Computed values

strontium bismuth oxide (SrBi₂O₆) (space group P3̄1m), substitutional Ge on the Bi site, on 1 of 6 sublattice sites by r2SCAN -> total spin magnetic moment of the cell 1 μB, max. atomic spin moment m_s 0.154 μB
Sc4Mn4Si3Ge (space group Pm) by HISS -> net magnetization 1.28 μB/atom
Al₈As₃Sb₅ (space group Pm), substitutional Bi on the Sb site (site 2 of 4), on 1 of 20 sublattice sites by N12-SX -> calculated largest gap near E_F 1.401 eV, calculated HOMO-LUMO gap 1.401 eV
tetragonal lead(II) titanate (space group P4mm), substitutional Sc on the Pb site, on 1 of 8 sublattice sites by AM05 (remark: doubtful: it includes the strain energy of another functional's geometry) -> substitution energy -3.53 eV